compound, space group, case, theory, remark, net p spin on the atom (in its PAW sphere) [electrons]
hafnium oxide (HfO₂), Pca2₁, "pair made of magnesium substituting for hafnium and a vacant oxygen site, charge +1, spin 1/2, on the O site with 3 Hf at a mean 2.10 Å, about C1 symmetry, nucleus: O with 3 Hf at 2.09 to 2.12 Å, 2.62 Å from the atom with the most spin", HSE06, this charge is never the stable one; the electron may be partly the host's own, 0.025
sapphire (Al₂O₃), -, "pair made of carbon substituting for oxygen and fluorine substituting for oxygen, charge 0, spin 1/2, about C1 symmetry, nucleus: O with 4 Al at 1.82 to 1.98 Å, 2.78 Å from the atom with the most spin", HSE06, -, 0.023